Computed values

Crystal, Space group, System, Functional, Remark, Result
Σ25 (534)[11-2] symmetric tilt grain boundary in diamond-cubic Si, -, -, GGA-PBEsol, "from thin grains and few k-points, so it can be tenths of an eV off", calculated bandgap 0.70 eV
AlN, No. 186, "ordered alloy with S substituting for 1 of 8 N atoms, wurtzite, charge-neutral Al8N7S supercell, space group P3m1, uniaxial tension along [0001], other stress components relaxed", HSE06 on r²SCAN geometries, on a coarse k-mesh that may miss the band edges, E_LUMO − E_HOMO at the r²SCAN σ_max (0 in case of carrier doping by the impurity) 0.00 eV
Σ99 (557)[1-10] symmetric tilt grain boundary in rock-salt MgO, -, -, GGA-PBEsol, "from thin grains and few k-points, so it can be tenths of an eV off; the two grains' band edges are offset, which narrows the gap", calculated bandgap 3.34 eV
GaN, No. 186, "wurtzite phase, tensile loading in the [0001] direction under 8 GPa constant confining pressure, remaining stresses relaxed, stress and strain measured from the hydrostatically compressed state", HSE06 on r²SCAN geometries, on a coarse k-mesh that may miss the band edges, bandgap at the r2SCAN peak stress 1.54 eV